First-principles data

Compound  Space group  System  Theory  Remark  Result
Pd4S  P-421c  +3.6% [100] uniaxial strain  PBEsol  -  density of states within about 0.2 eV of the Fermi energy 0.537 states/eV per atom; E_strain 8.918 meV per atom; tension-positive uniaxial stress 5.387 GPa
Zr6WPt  I4/mmm  -1.6% [110] uniaxial strain  r2SCAN+SOC  -  density of states within about 0.2 eV of the Fermi energy 1.026 states/eV per atom; E_strain 2.408 meV per atom; tension-positive uniaxial stress -2.311 GPa
VNbMo4  P-3m1  -  OFR2  doubtful  density of states within about 0.2 eV of the Fermi energy 0.508 states/eV per atom
Nb3In  P63/mmc  -  HSE06  -  density of states within about 0.2 eV of the Fermi energy 0.848 states/eV per atom